Calculated properties

When MoSi7C8 (space group I-4m2, tetragonal) is calculated with DFT (LDA), the density of states within about 0.4 eV of the Fermi energy is 0.270 states/eV per atom and the maximum local spin moment is 0.000 Bohr magnetons.
When a neutral Al vacancy defect in MnIr3Al2 (space group P4/mmm, tetragonal) (24-atom cell) is calculated with optB86b-vdW+SOC, the density of states within about 0.4 eV of the Fermi energy is 0.559 states/eV per atom, the total magnetization of the cell is 0.466 Bohr magnetons, the maximum local spin moment is 3.310 Bohr magnetons and the magnitude of the largest atomic orbital magnetic moment is 0.114 Bohr magnetons.
We ran DFT-PBEsol on Pd2PtAu7Ag (space group Cm, monoclinic) and found that its density of states within about 0.4 eV of the Fermi energy is 0.406 states/eV per atom and its mixing energy relative to Pd2Au8Ag and Pd2Pt8Ag in the C2/m structure is 11.86 meV/atom.
When AlB2-type niobium diboride (space group P6/mmm, hexagonal) is calculated with AM05, the density of states within about 0.4 eV of the Fermi energy is 0.331 states/eV per atom.
We ran DFT-r2SCAN on a neutral Sn vacancy defect in URuSn (space group P31m, trigonal) (27-atom cell) and found that its density of states within about 0.4 eV of the Fermi energy is 1.036 states/eV per atom, its spin polarisation near the Fermi level is 42.17 %, its total magnetization of the cell is 16.07 Bohr magnetons and its maximum local spin moment is 2.194 Bohr magnetons.
We ran DFT-PBEsol on Cu2SiSe4 (space group I-42m, tetragonal) and found that its density of states within about 0.4 eV of the Fermi energy is 0.635 states/eV per atom.
When NbMn (space group Pm-3m, cubic) is calculated with DFT-HSE06, the density of states within about 0.4 eV of the Fermi energy is 0.265 states/eV per atom.
When a neutral V-on-Mo antisite (site 1 of 4) in V3Mo5N8 (space group P2/m) (32-atom cell) is calculated with optB88-vdW, the density of states within about 0.4 eV of the Fermi energy is 0.345 states/eV per atom.
We ran DFT-HSE06 on a neutral Mo vacancy defect (next to 8 Mo and 4 Pt) in Mo6CoPt (space group P4/mmm, tetragonal) (32-atom cell) and found that its density of states within about 0.4 eV of the Fermi energy is 0.754 states/eV per atom.
When Br incorporated on the O sublattice in rutile vanadium(IV) oxide (1 in 16) is calculated with LAK, the density of states within about 0.4 eV of the Fermi energy is 0.160 states/eV per atom, the spin polarisation near the Fermi level is 99.43 %, the total magnetization of the cell is 9 Bohr magnetons and the maximum local spin moment is 1.329 Bohr magnetons.
When a neutral Ni vacancy in Nb3Ni2 (space group I4/mmm) (25-atom cell) is calculated with MVS, the density of states within about 0.4 eV of the Fermi energy is 0.925 states/eV per atom.
When NbW4S8Se2 (space group Cm, monoclinic) is calculated with DFT-HSE06, the density of states within about 0.4 eV of the Fermi energy is 0.188 states/eV per atom.
We ran DFT-HSE06 on Sr substituting for Y (15-fold site) in Y5Si3 (space group P63/mcm) (1 in 20) and found that its density of states within about 0.4 eV of the Fermi energy is 0.432 states/eV per atom.
We ran DFT-HSE06 on Mo2NiAl9 (space group P1, triclinic) and found that its density of states within about 0.4 eV of the Fermi energy is 0.364 states/eV per atom.
We ran mBEEF on S incorporated on the As sublattice (site 2 of 2) in Y4SiAs2Se (space group I-4m2, tetragonal) (1 in 8) and found that its density of states within about 0.4 eV of the Fermi energy is 0.158 states/eV per atom.
When Y2Ni4CuAs3 (space group P-4m2, tetragonal) is calculated with MS1, the density of states within about 0.4 eV of the Fermi energy is 0.530 states/eV per atom.